Simulation summary

Th3N4 (trithorium tetranitride) (R-3m, rhombohedral), Y incorporated on the Th sublattice (Y_Th) (4-fold site), on 1 of 21 sublattice sites | PET-OMat-S (machine-learned potential) | ΔE_sub 1.11 eV
Sc4ZrAg3 (P4/mmm), Pt substituting for Ag (14-fold site), 1 in 12 | DFT-HSE06 | ΔE_sub -2.41 eV
ordered In0.125Ga0.5Al0.375P (P-42m, tetragonal), S incorporated on the P sublattice (S_P) (next to 1 Al, 2 Ga and 1 In), on 1 of 16 sublattice sites | DFT-PBEsol | ΔE_sub 0.23 eV
Bi4As2Se3 (P-3m1), Si substituting for As, 1 in 8 | optB88-vdW (remark: doubtful: it includes the strain energy of another functional's geometry) | ΔE_sub 1.36 eV
rock salt gallium monotelluride (Fm-3m, cubic), S incorporated on the Te sublattice (S_Te), on 1 of 27 sublattice sites | r2SCAN+SOC (remark: doubtful: it includes the strain energy of another functional's geometry) | ΔE_sub -0.33 eV
MnAl (P4/mmm), Hf substituting for Mn, 1 in 16 | DFT-HSE06 (remark: doubtful: the cell isn't fully relaxed) | ΔE_sub -0.35 eV
InAu6 (P4/mmm, tetragonal), Cd incorporated on the In sublattice (Cd_In), on 1 of 4 sublattice sites | DFT-PBEsol | ΔE_sub -0.06 eV
La5Mg4Sr (P4/mmm, tetragonal), Zr incorporated on the La sublattice (Zr_La) (8-fold site), on 1 of 20 sublattice sites | DFT-r2SCAN (remark: doubtful) | ΔE_sub 0.82 eV
Nb5B2P (Fmmm, orthorhombic), As incorporated on the P sublattice (As_P), on 1 of 4 sublattice sites | DFT-r2SCAN | ΔE_sub 0.82 eV
AlAgSiS4 (I-4, tetragonal), Ni incorporated on the Al sublattice (Ni_Al), on 1 of 5 sublattice sites | DFT-PBEsol | ΔE_sub 3.06 eV
Al2ZnTi3 (P4/mmm, tetragonal), Pb incorporated on the Al sublattice (Pb_Al), on 1 of 18 sublattice sites | r2SCAN-L (remark: doubtful: it includes the strain energy of another functional's geometry) | ΔE_sub 1.44 eV
kesterite CZGeS (I-4, tetragonal), Ru incorporated on the Zn sublattice (Ru_Zn), on 1 of 4 sublattice sites | DFT-HSE06 (remark: doubtful: it includes the strain energy of another functional's geometry) | ΔE_sub 2.64 eV
Al4GaAg3Ba2 (C222, orthorhombic), Sr incorporated on the Ba sublattice (Sr_Ba), on 1 of 6 sublattice sites | DFT-r2SCAN | ΔE_sub -0.15 eV
Y8SiAs4S3 (R-3m, rhombohedral), Bi incorporated on the As sublattice (Bi_As) (site 1 of 2), on 1 of 8 sublattice sites | PET-MAD-S 1.6 (machine-learned potential) | ΔE_sub 1.75 eV
ordered Ge2.5Si4.5C (Pm, monoclinic), In incorporated on the Si sublattice (In_Si) (site 4 of 9), on 1 of 18 sublattice sites | SCAN (remark: doubtful: it includes the strain energy of another functional's geometry) | ΔE_sub 1.36 eV
Sb2AsS2 (C2/m, monoclinic), Na incorporated on the Sb sublattice (Na_Sb) (5-fold site), on 1 of 12 sublattice sites | MACE-MPA-0 (machine-learned potential) (remark: doubtful: it includes the strain energy of another functional's geometry) | ΔE_sub -1.43 eV
PbCaBa (Pnma, orthorhombic), In incorporated on the Pb sublattice (In_Pb), on 1 of 8 sublattice sites | vdW-DF2 (remark: doubtful: it includes the strain energy of another functional's geometry) | ΔE_sub 0.89 eV
CdHg3S4 (Pmn21), Bi substituting for Cd, 1 in 4 | DFT-r2SCAN | ΔE_sub 2.03 eV
L12 Pd3Ti (Pm-3m, cubic), Fe incorporated on the Ti sublattice (Fe_Ti), on 1 of 8 sublattice sites | DFT-r2SCAN (remark: doubtful) | ΔE_sub 1.59 eV
Nb2GaC (R-3m), In substituting for Ga, 1 in 7 | DFT-HSE06 | ΔE_sub 0.44 eV
Mo2NbSi6 (C222, orthorhombic), vanadium incorporated on the Mo sublattice, on 1 of 8 sublattice sites | optB88-vdW (remark: doubtful: it includes the strain energy of another functional's geometry) | ΔE_sub -0.20 eV
MoSr3O6 (R-3, rhombohedral), Sc incorporated on the Sr sublattice (Sc_Sr), on 1 of 12 sublattice sites | r2SCAN+D3(BJ)-ATM (remark: doubtful: it includes the strain energy of another functional's geometry) | ΔE_sub -0.65 eV
TiSi2 (C2/c), Mo substituting for Si (12-fold site), 1 in 20 | DFT-HSE06 (remark: doubtful: it includes the strain energy of another functional's geometry) | ΔE_sub 1.29 eV
AgAlS2 (P3m1), Nb substituting for Ag, 1 in 9 | PET-OMat-S (machine-learned potential) | ΔE_sub 1.32 eV